First-principles data

H_O (site 3 of 4) in monocalcium aluminate (P21/m, No. 11) (12.5% H substitution) was studied in hybrid DFT (HSE06), where its computed widest gap near the Fermi level equals 5.173 eV, its net spin moment of the cell equals 1 μB and its largest spin moment on one atom equals 0.129 μB.

Within hybrid DFT (HSE06), Sb_Te in HgZnTe2 (I-42d, No. 122) (on 1 of 16 sublattice sites) is found to have a computed widest gap near the Fermi level of 0.794 eV and a computed gap between filled and empty levels of 0.000 eV.

Within SCAN, Ga2BAs3 (I-4m2, No. 119) is found to have a computed widest gap near the Fermi level of 0.830 eV and a computed gap between filled and empty levels of 0.830 eV.

Within AM05, Si_Bi in KLi6BiO6 (R-3m, No. 166) (on 1 of 4 sublattice sites) is found to have a computed widest gap near the Fermi level of 2.782 eV and a computed gap between filled and empty levels of 0.000 eV.

Within DFT (r2SCAN), Ga7N2P2As3 (P1, No. 1) is found to have a computed widest gap near the Fermi level of 0.684 eV and a computed gap between filled and empty levels of 0.684 eV.

Neutral H_i in HfTiGe2O8 (Imm2, No. 44) (24-atom host supercell) was studied in DD-RSH-CAM, where its computed widest gap near the Fermi level equals 2.294 eV, its computed gap between filled and empty levels equals 2.038 eV, its net spin moment of the cell equals 1 μB and its largest spin moment on one atom equals 0.730 μB.

Neutral Li_i in Ba4NiO6 (R-3c, No. 167) (44-atom host supercell) was studied in hybrid DFT (HSE06), where its computed widest gap near the Fermi level equals 2.381 eV, its computed gap between filled and empty levels equals 2.381 eV, its net spin moment of the cell equals 1 μB and its largest spin moment on one atom equals 0.924 μB.

Within hybrid DFT (HSE06), neutral Al_P (site 3 of 7) in In4Ga2AlP7 (Cm, No. 8) (42-atom host supercell) is found to have a computed widest gap near the Fermi level of 1.051 eV, a computed gap between filled and empty levels of 0.000 eV and a largest spin moment on one atom of 0.266 μB.